{"compound": "intermediate in the aqueous cleavage of the Si-Si bond of Si(OSiH3)2(SiH3)-SiH3 (a cluster model of silicon under its native oxide) by water", "system": "3 further explicit waters, in pure water, direct path with no adduct; at this point: with the bond broken and a new group on the center", "method": "B3LYP-D4/C-PCM", "Si-Si bond distance (bond to the leaving group) [Å]": 4.050}
{"compound": "reactant complex of the gas-phase oxidative addition Mo(CH2CHCH2)Cp(CO) + Si2H6 → Mo(CH2CHCH2)(SiH3)2Cp(CO)", "system": "singlet spin state", "method": "ωB97X-D3(BJ)", "breaking Si–Si bond length [Å]": 2.35, "Mayer bond order of the Si-Si bond cleaved in the reaction": 0.93, "Mo–Si distance for the shorter bond formed in the reaction [Å]": 2.54, "bond order from Mayer analysis of the shorter Mo–Si bond formed on going from reactants to products": 0.70, "r(Mo–Si) for the longer of the bonds formed in the reaction [Å]": 4.11, "Mo-Si Mayer index, longer of the reaction's new bonds": 0.03}
{"compound": "the first intermediate in the aqueous cleavage of the Si-Si bond of SiH2F-SiH3 (a cluster model of silicon) by OH⁻", "system": "3 further explicit waters, etchant at 1 mol/L, associative path; at this point: adduct", "method": "B3LYP-D4/C-PCM", "Si-Si bond distance (bond to the leaving group) [Å]": 2.361, "Si–O bond distance (new bond) [Å]": 1.807, "∠(new ligand–central atom–leaving group) [deg]": 97}
{"compound": "third transition state in the aqueous cleavage of the Si-Si bond of SiH2-SiH2 in the ring SiH2(SiH2)5 (a cluster model of amorphous silicon) by water", "system": "3 further explicit waters, in pure water, associative path; at this point: 2 H transfers", "method": "B3LYP-D4/C-PCM", "Si-Si bond distance (bond to the leaving group) [Å]": 3.960, "abs(ν_imag) [1/cm]": 952}
{"compound": "intermediate in the aqueous cleavage of the Si-Si bond of Si(SiH3)(OH)2-SiH3 (a cluster model of silicon) by HF with acetic acid", "system": "3 further explicit waters, etchant at 1 mol/L, its parts already together, associative path; at this point: adduct", "method": "B3LYP-D4/C-PCM", "Si-Si bond distance (bond to the leaving group) [Å]": 2.355, "Si–F bond distance (new bond) [Å]": 1.834, "∠(new ligand–central atom–leaving group) [deg]": 85}
{"compound": "second transition state in the aqueous cleavage of the Si-Si bond of SiH(GeH3)2-SiH3 (a cluster model of SiGe) by water", "system": "3 further explicit waters, in pure water, direct path with no adduct; at this point: 3 H transfers", "method": "B3LYP-D4/C-PCM", "Si-Si bond distance (bond to the leaving group) [Å]": 4.153, "abs(ν_imag) [1/cm]": 480}
{"compound": "third transition state in the aqueous cleavage of the Si-Si bond of Si(OH)3-SiH3 (a cluster model of silicon) by HO2⁻ (keeping its O-O bond)", "system": "3 further explicit waters, etchant at 1 mol/L, associative path; at this point: H transfer", "method": "B3LYP-D4/C-PCM", "Si-Si bond distance (bond to the leaving group) [Å]": 4.816, "abs(ν_imag) [1/cm]": 964}
{"compound": "first transition state in the aqueous cleavage of the Si-Si bond of SiF-Si under the dimer of a nine-atom cage cut from Si(100) and capped with H (a cluster model of silicon) by OH⁻", "system": "3 further explicit waters, etchant at 1 mol/L, associative path; at this point: Si-O forms and H transfer", "method": "B3LYP-D4/C-PCM", "Si-Si bond distance (bond to the leaving group) [Å]": 2.350, "abs(ν_imag) [1/cm]": 810, "incipient Si–O bond length [Å]": 2.886, "attack angle relative to the bond to the leaving group [deg]": 77}
{"compound": "intermediate in the aqueous cleavage of the Si-Si bond of Si(OH)3-SiH3 (a cluster model of silicon) by HF2⁻", "system": "2 further explicit waters, etchant at 1 mol/L, associative path; at this point: adduct", "method": "B3LYP-D4/C-PCM", "Si-Si bond distance (bond to the leaving group) [Å]": 2.355, "Si–F bond distance (new bond) [Å]": 1.785, "∠(new ligand–central atom–leaving group) [deg]": 86}
{"compound": "second intermediate in the aqueous cleavage of the Si-Si bond of SiF2-Si on an edge of a ten-atom cage cut from silicon and capped with H, as on a (100) face (a cluster model of silicon) by OH⁻", "system": "3 further explicit waters, etchant at 1 mol/L, associative path; at this point: with the bond broken and a new group on the center", "method": "B3LYP-D4/C-PCM", "Si-Si bond distance (bond to the leaving group) [Å]": 3.907, "Si–O bond distance (new bond) [Å]": 1.619, "∠(new ligand–central atom–leaving group) [deg]": 81}
{"compound": "intermediate in the aqueous cleavage of the Si-Si bond of SiH-Si under the dimer of a nine-atom cage cut from Si(100) and capped with H (a cluster model of silicon) by F⁻", "system": "3 further explicit waters, etchant at 1 mol/L, direct path with no adduct; at this point: with the bond broken and a new group on the center", "method": "B3LYP-D4/C-PCM", "Si-Si bond distance (bond to the leaving group) [Å]": 3.663, "Si–F bond distance (new bond) [Å]": 1.684, "∠(new ligand–central atom–leaving group) [deg]": 168}
{"compound": "third transition state in the aqueous cleavage of the Si-Si bond of Si(SiH3)2F-SiH3 (a cluster model of silicon) by OH⁻", "system": "3 further explicit waters, etchant at 1 mol/L, associative path; at this point: H transfer", "method": "B3LYP-D4/C-PCM", "Si-Si bond distance (bond to the leaving group) [Å]": 4.014, "abs(ν_imag) [1/cm]": 902}
{"compound": "first transition state in the aqueous cleavage of the Si-Si bond of SiH2(SiH3)-SiH3 (a cluster model of silicon) by HF with acetic acid", "system": "3 further explicit waters, etchant at 1 mol/L, its parts already together, associative path; at this point: Si-F forms and 3 H transfers", "method": "B3LYP-D4/C-PCM", "Si-Si bond distance (bond to the leaving group) [Å]": 2.455, "abs(ν_imag) [1/cm]": 452, "incipient Si–F bond length [Å]": 1.927, "attack angle relative to the bond to the leaving group [deg]": 177}
{"compound": "intermediate in the aqueous cleavage of the Si-Si bond of SiH(GeH3)(SiH3)-SiH3 (a cluster model of SiGe) by HF", "system": "3 further explicit waters, etchant at 1 mol/L, associative path; at this point: adduct", "method": "B3LYP-D4/C-PCM", "Si-Si bond distance (bond to the leaving group) [Å]": 2.339, "Si–F bond distance (new bond) [Å]": 1.866, "∠(new ligand–central atom–leaving group) [deg]": 93}
{"compound": "first transition state in the aqueous cleavage of the Si-Si bond of Si(OH)3-SiH2CH3 (a cluster model of carbon-doped silicon) by OH⁻", "system": "3 further explicit waters, etchant at 1 mol/L, associative path; at this point: Si-O forms", "method": "B3LYP-D4/C-PCM", "Si-Si bond distance (bond to the leaving group) [Å]": 2.336, "abs(ν_imag) [1/cm]": 140, "incipient Si–O bond length [Å]": 2.419, "attack angle relative to the bond to the leaving group [deg]": 78}
{"compound": "first transition state in the aqueous cleavage of the Si-Si bond of Si(SiH3)2(OH)-SiH3 (a cluster model of silicon) by water (helped by HF)", "system": "3 further explicit waters, etchant at 1 mol/L, associative path; at this point: Si-O forms and H transfer", "method": "B3LYP-D4/C-PCM", "Si-Si bond distance (bond to the leaving group) [Å]": 2.424, "abs(ν_imag) [1/cm]": 210, "incipient Si–O bond length [Å]": 2.179, "attack angle relative to the bond to the leaving group [deg]": 176}